| Formula | Space group | Case | Method | Remark | Result |
|---|---|---|---|---|---|
| monoclinic silver vanadium oxide Ag2V2O7 | C2/c, monoclinic | gap: HSE06, wavelength: 327, period: 90, width: 27, height: 134 | r2SCAN+U with the gap of HSE06, with independent particles | - | film refractive index at 327 nm 2.26; extinction coefficient k of the film at 327 nm 0.33 |
| rhombohedral AlCdSbTe | R3m, rhombohedral | - | DFT-HSE06 | - | computed bandgap energy 1.8 eV |
| hexagonal intermetallic Y2Pt3Cu | P63/mmc, hexagonal | - | DFT-r2SCAN | - | heat of formation -1.0 eV/atom |
| tetragonal silver zinc tin sulfide | I-4, tetragonal | temperature: 300, grain: 20 | Boltzmann equation in PET-MAD, on a structure that the potential relaxed and DFT didn't | - | MLIP-BTE ⟨κ_lat⟩ at 300 K 0.70 W m⁻¹ K⁻¹; lattice contribution to the thermal conductivity at 300 K, maximum over all directions (Boltzmann transport, machine-learnt potential) 0.73 W m⁻¹ K⁻¹; lattice thermal conductivity along the least conductive direction at 300 K (BTE, machine-learned potential) 0.65 W m⁻¹ K⁻¹; κ_L anisotropy (max/min) at 300 K from the phonon BTE with an ML potential 1.12; directionally averaged lattice thermal conductivity κ_L of the isotopically pure crystal at 300 K from the phonon BTE with an ML potential 0.71 W m⁻¹ K⁻¹; average fractional linewidth Γ/ω at T = 300 K from the phonon BTE with an ML potential 4.37 % |
| tetragonal intermetallic LiMn2Ni9 | P4/mmm, tetragonal | - | DFT-r2SCAN | - | largest local moment 3.51 μ_B; spontaneous magnetization 1.11 T; abs((N_↑ − N_↓)/(N_↑ + N_↓)) at E_F 51 %; energetic preference for ferromagnetism over the lowest-lying alternative ordering 9 meV per magnetic atom |
| monoclinic copper titanium telluride Cu2TiTe3 | C2/m, monoclinic | - | DFT-PBEsol | - | modulus of rigidity (G) 30 GPa; modulus of elasticity in tension 75 GPa |
| monoclinic Mo2YSbO9 (0 1 0) | C2/c, monoclinic | - | r2SCAN+rVV10 | - | E_vac − E_VBM 6.6 eV |
| rhombohedral intermetallic Li2Pr2Cu15 (12-32) | R-3m, rhombohedral | - | DFT-r2SCAN | - | surface energy γ 1.3 J m⁻² |
| Ga3VO7 | R3m | - | an optimally tuned hybrid (PBE-based, with a spin-orbit correction) | - | computed energy difference ΔE_g between the smallest direct and fundamental band gaps using the optimally tuned (OT) hybrid 0.02 eV |
| Li2MgGeTe4 | I-42m | (116) surface | DFT-r2SCAN | perhaps lowered by a distortion | surface energy γ 0.4 J m⁻² |
| InZr2C MAX phase | - | - | DFT-PBEsol | - | electrical resistivity due to phonon scattering at 300 K along the least resistive direction 10.51 μΩ cm; ρ_max/ρ_min over crystal directions 5.20; electron-phonon resistivity at 77 K in the Ziman approximation 1.92 μΩ cm; temperature coefficient of the phonon-limited resistivity at 300 K 0.393 % per K; electron mean free time in the Drude model at 300 K 24.3 fs; unscreened plasma energy ħω_p calculated with the PBEsol functional 3.74 eV |
| monoclinic rubidium chromium uranium oxide RbCrUO6 | P21/c, monoclinic | gap: HSE06, wavelength: 228, period: 92, width: 28, height: 138 | Meep, on r2SCAN+U with the gap of HSE06 | - | extinction ratio of the wire grid at 228 nm 12.9 dB; TM transmittance of the wire-grid polarizer at 228 nm 58 % |
| MgSbO3 | R3 | - | DFT-r2SCAN | - | cell volume per atom 12 A^3/atom |
| hexagonal intermetallic Ru3Os | P63/mmc, hexagonal | - | DFT-PBEsol | - | cell volume per atom 13 A^3/atom |
| tetragonal Ga2TeSe2 | I41md, tetragonal | temperature: 900, bands: hse06, carriers: electrons, doping: 19 | r2SCAN's bands fitted to HSE06's (with spin-orbit coupling) | - | band gap used in the calculation (HSE06 with spin-orbit coupling) 2.33 eV |
| tetragonal hafnium palladium germanide HfPd5Ge | P4/mmm, tetragonal | - | DFT-r2SCAN | - | heat of formation -0.7 eV/atom |
| hexagonal calcium arsenide CaAs | P-62m, hexagonal | - | DFT-r2SCAN | - | modulus of rigidity (G) 32 GPa; modulus of elasticity in tension 80 GPa |
| tetragonal barium magnesium silicide BaMgSi | P4/nmm, tetragonal | - | DFT-r2SCAN | - | net magnetic moment μ 0.0 μB per atom |
| double perovskite strontium copper tellurate | - | - | r2SCAN+U | without scattering by spins | a-axis lattice thermal conductivity κ_lat at 300 K (r2SCAN+U, phonon BTE) 3.10 W m⁻¹ K⁻¹; lattice contribution to the thermal conductivity along b at 300 K (Peierls–Boltzmann equation, r2SCAN with a Hubbard U correction) 3.10 W m⁻¹ K⁻¹; c-axis lattice thermal conductivity at 300 K from the Boltzmann transport equation with r2SCAN+U 2.44 W m⁻¹ K⁻¹; largest eigenvalue of κ_lat (r2SCAN+U, phonon BTE, T = 300 K) 3.10 W m⁻¹ K⁻¹; average κ_L at 300 K without isotope scattering (r2SCAN+U, phonon BTE) 2.89 W m⁻¹ K⁻¹ |
| BaW2O6 | C2/m | - | DFT-r2SCAN | - | r2SCAN-BTE κ_l ∥ a at 300 K 6.61 W m⁻¹ K⁻¹; lattice contribution to the thermal conductivity along b at 300 K (Boltzmann transport, r2SCAN meta-GGA) 5.91 W m⁻¹ K⁻¹; c-axis κ_lat at 300 K from first-principles Boltzmann transport (r²SCAN) 2.82 W m⁻¹ K⁻¹; phonon mean free path at 50% cumulative lattice thermal conductivity at 300 K (BTE, r2SCAN) 19.2 nm; Tr(κ_L)/3 of the isotopically pure material at 300 K (BTE, r2SCAN functional) 5.13 W m⁻¹ K⁻¹; fractional four-phonon contribution to the inverse lifetime of heat-carrying phonons at 300 K from Boltzmann transport theory at the r2SCAN level 7.0 % |
| tetragonal sodium lanthanum telluride NaLa5Te8 | I-4, tetragonal | window: 120 400 | DFT-PBEsol | - | Raman shift of the strongest line from 120 to 400 cm⁻¹ 121 cm⁻¹; Raman scattering efficiency of the strongest peak in the 120–400 cm⁻¹ range 1318.6 10⁻⁹ per cm and steradian; combined scattering efficiency of all Raman peaks from 120 to 400 cm⁻¹ (longitudinal optical phonons omitted) 3432.6 10⁻⁹ per cm and steradian; peak area of the strongest Raman mode in the 120–400 cm⁻¹ region normalized to the area of the entire spectrum 10 %; maximum zone-center phonon frequency without the nonanalytic correction 140 cm⁻¹ |
| monoclinic zinc cobalt tantalum oxide Zn2CoTa2O8 | C2/c, monoclinic | - | DFT-r2SCAN | - | largest local moment 2.45 μ_B; spontaneous magnetization 0.00 T; energetic preference for ferromagnetism over the lowest-lying alternative ordering -4 meV per magnetic atom |
| hexagonal niobium molybdenum selenide NbMoSe4 | P-6m2, hexagonal | - | optB86b-vdW | - | net magnetic moment μ 0.0 μB per atom |
| BaMnS2 | Pnma | - | DFT-r2SCAN | - | largest local moment 4.01 μ_B; spontaneous magnetization 0.00 T; energetic preference for ferromagnetism over the lowest-lying alternative ordering -152 meV per magnetic atom |
| orthorhombic intermetallic Gd2Ni2In | Cmmm, orthorhombic | - | DFT-r2SCAN | - | bulk modulus 81 GPa |
| skutterudite Co2Ge3S3 | - | - | HSE06, with r2SCAN's spin-orbit correction | - | computed photodiode E_g 1.19 eV |
| monoclinic titanium vanadium oxide Ti3V2O9 | C2/c, monoclinic | - | Boltzmann equation in r2SCAN+U | - | off-diagonal share of the phonon thermal conductivity at 300 K in an r2SCAN+U BTE calculation 14.56 %; mean fractional linewidth ⟨Γ/ω⟩ at T = 300 K from the r2SCAN+U phonon Boltzmann equation 2.43 % |
| AgMgInSe3 | Cm | - | MPB, on r2SCAN+rVV10 with the gap of HSE06 | - | minimum center-to-center spacing of two waveguides at a wavelength of 1550 nm 1603 nm |
| rhombohedral calcium lead telluride CaPbTe2 | R-3m, rhombohedral | temperature: 300 | Boltzmann equation in r2SCAN | - | BTE-calculated mean phonon thermal conductivity κ_ph at 300 K using the r²SCAN functional 1.38 W m⁻¹ K⁻¹; κ_lat along the lowest-conductivity axis (T = 300 K, r²SCAN) 1.37 W m⁻¹ K⁻¹; r2SCAN anisotropy ratio (max/min) of the lattice thermal conductivity κ_L at 300 K 1.03; average frequency-normalised phonon broadening at 300 K at the r2SCAN level 3.3 %; wave-like tunneling fraction of the lattice thermal conductivity at 300 K from the Boltzmann transport equation with r2SCAN 7.06 % |
| trigonal La3TeS2 | P-3m1, trigonal | - | r2SCAN+rVV10 | - | net magnetic moment μ 0.0 μB per atom |
| La4MgMo2O12 | P-1 | - | r2SCAN+U | - | ρ_calc 6.17 g/cm^3; E_compound − E_competing phases 47 meV atom⁻¹ |
| MgGa2SiN4 | I-42m | - | DFT-r2SCAN | - | r2SCAN-BTE κ_l ∥ a at 300 K 88.92 W m⁻¹ K⁻¹; lattice contribution to the thermal conductivity along b at 300 K (Boltzmann transport, r2SCAN meta-GGA) 88.92 W m⁻¹ K⁻¹; c-axis κ_lat at 300 K from first-principles Boltzmann transport (r²SCAN) 80.89 W m⁻¹ K⁻¹; phonon mean free path at 50% cumulative lattice thermal conductivity at 300 K (BTE, r2SCAN) 295.2 nm; Tr(κ_L)/3 of the isotopically pure material at 300 K (BTE, r2SCAN functional) 92.15 W m⁻¹ K⁻¹; fractional four-phonon contribution to the inverse lifetime of heat-carrying phonons at 300 K from Boltzmann transport theory at the r2SCAN level 2.0 % |